Calculated properties

hybrid DFT (HSE06) gives an erbium-for-aluminum substitution in ordered In<sub>0.75</sub>Al<sub>0.25</sub>As (space group P-43m) (ordered alloy) a nearest-neighbour Er–As distance, charge state 0 of 2.75 Å and an Er off-site displacement, q = 0 of 0.02 Å.